First-principles data

Compound	Space group	System	Functional	Remark	Result	measured
gas-phase DI process e⁻ + TiCl(NH2) → 2e⁻ + TiCl⁺ + NH2	-	-	B2GP-PLYP-D3(BJ)//ωB97X-D3(BJ)	not checked against measurements	thermochemical onset at 0 K 11.01 eV	-
hcp Ru(0001) / Lu-terminated C15 Al2Lu(111) junction	-	bottom-up, matched 4:1 in-plane cells, ≤ 0.4% lattice strain, aligned close-packed directions	r2SCAN + Landauer transport	this method missed its lab check on sharp joins of pure metals; an idealized interface	areal resistance 2.65 fΩ m²; average probability that an electron coming from the lower Ru is reflected 84.6 %; R̄ for electrons incident from the upper Al2Lu 51.1 %; ballistic Landauer conductance per unit area 0.2559 ×10¹⁵ S/m²	-
Zr5Pd9P7	Amm2	r2SCAN structure, axes a < c < b	r2SCAN + spin-orbit coupling + Boltzmann transport with a constant mean free path	the same calculation in r2SCAN missed its lab check; a component's sign depends on the scattering that is assumed	ordinary RH (B ∥ a, B → 0, 295 K) 5.46 ×10⁻¹⁰ m³/C; initial slope dρ_H/dB of the ordinary Hall resistivity for B ∥ b at 295 K (negative if electron-like) -1.43 ×10⁻¹⁰ m³/C; low-field ordinary Hall coeff. (295 K, B ∥ c, n-type negative) 38.3 ×10⁻¹⁰ m³/C; ordinary Hall coefficient R0 in the weak-field limit at 295 K, averaged over directions (negative for electron-like carriers) 14.1 ×10⁻¹⁰ m³/C	-
gaseous MgI2⁻	-	doublet, anion of: magnesium diiodide	ωB97X-D3(BJ)	-	harmonic wavenumber of normal mode 1 of 3 in order of increasing frequency 52 cm⁻¹; harmonic wavenumber of normal mode 2 of 3 in order of increasing frequency 231 cm⁻¹; harmonic wavenumber of normal mode 3 of 3 in order of increasing frequency 302 cm⁻¹	-
Ti (titanium)	P6_3/mmc	(01-14) surface, miscut from (0001), without reconstruction	RPBE on rescaled PBEsol geometries	not checked against measurements	E_surf 1.90 J m⁻²	Ti (Im-3m): mean surface energy 1.7 J/m² (high temperature, near melting point)
Br atom elimination from SiFClBr2 upon gas-phase electron capture to leave the SiFClBr⁻ anion	-	-	ωB97M-V//ωB97X-D3(BJ)	not checked against measurements	thermochemical onset at 0 K 0.97 eV	-
gas-phase RhF2(OH) fragmentation yielding RhF2 and OH	-	-	ωB97M-V//ωB97X-D3(BJ)	not checked against measurements	bond dissociation energy at 0 K 1.82 eV	-
clean ruthenium (0001) surface	-	(benzene)(1,3-cyclohexadiene)ruthenium adsorbed on a full inhibitor layer of acetylacetone (enol) (bound by Hacac → C5H7O2* + ½ H2; 2.5 per nm²), surface cell area 1.57 nm², p = 10 Pa	transition-state theory on optB88-vdW//r2SCAN+rVV10	not checked against measurements; with estimated vibrations	log10(equilibrium coverage) of the molecularly adsorbed species at 250 °C, as a fraction of sites and with reactions neglected -5.0	-
the gas-phase dissociation B(SiMe3)Cl2⁻ → BCl2⁻ + SiMe3	-	-	ωB97M-V//ωB97X-D3(BJ)	not checked against measurements	D(0 K) 3.07 eV	-
otherwise clean pseudomorphic Si0.5Ge0.5(001)-2×1 on Si (−2.0% in-plane strain)	-	reaction Cl* + H* → HCl(g) (recombinative desorption) at the two atoms of one dimer (Si-Cl and Si-H), surface supercell of 2.36 nm²	r2SCAN+rVV10	one random arrangement of the alloy	zero-point energy correction to the reaction energy to the separated products -0.08 eV	-
nitrogen substituting for oxygen in amorphous indium gallium zinc oxide (In:Ga:Zn = 5:1:3)	-	at an O site originally bonded to In at 2.07 Å, Zn at 2.15 Å, In at 2.23 Å, In at 2.34 Å, Fermi level at the conduction band minimum, against ½N2 and ½O2	DFT (r2SCAN)	a learned potential made the glass; not checked against measurements, and a related check on crystals missed; a single hole may be bound too weakly; one site in one model; may include the glass's own relaxation	E_form, charge state 0 4.46 eV	-
4H-SiC	P63mc	vacancy of Si next to interstitial H, 4H polytype, charge -1, spin 1, on the hexagonal site of Si, about C3v symmetry, nucleus: Si with 4 C at 1.88 to 1.89 Å, 4.65 Å from the atom with the most spin, mean of 3 alike	PBEsol on HSE06 geometries	-	Voronoi atomic spin population ρ 0.004 electrons	-
gas-phase reaction Ru(CO)4(SMe2) → Ru(CO)3(SMe2) + CO	-	-	a collision-limit estimate on ωB97M-V//PBE0-D3(BJ)	not checked against measurements	log10 of an upper bound on the high-pressure rate constant in s⁻¹ at 200 °C 5.5; log10 of an upper bound on the high-pressure rate constant in s⁻¹ at 300 °C 7.6; log10 of an upper bound on the high-pressure rate constant in s⁻¹ at 400 °C 9.2	-
hydroxylated (-111)-oriented monoclinic HfO2 surface with 2.3 × 10¹⁴ terminal and 2.3 × 10¹⁴ bridging OH per cm²	-	band of the bend of OH bonded to Hf (mixed with the torsion of OH bonded to Hf; the higher in wavenumber of 2 such; one mode per cell) at the reacting site after the step Mo(CO)6 → Mo(CO)5* + CO, simulation cell of 1.3 nm²	DFT-PBEsol	such values missed their lab check in r2SCAN+rVV10; the product may have lower forms	vibrational frequency in the harmonic approximation 757 cm⁻¹	-
NiAl (nickel monoaluminide)	Pm-3m	point defect N_i, most stable position, N coordination: 2 Ni + 4 Al	DFT (r2SCAN)	-	d_min(N-Ni) 1.85 angstrom; d_min(N-Al) 1.98 angstrom; shortest distance from N to any Ni site of the undistorted host lattice 1.43 angstrom	-
gaseous Ru(dmp)2	-	dmp: 3-dimethylaminopropyl	PBE0-D3(BJ)	-	molecular dipole moment 0.68 D; HOMO energy level -3.90 eV; calculated E_LUMO − E_HOMO 3.67 eV; zero point energy 881.7 kJ/mol; S⦵(298 K) 505 J/(mol K); strongest IR band position (harmonic) 2999 cm⁻¹	-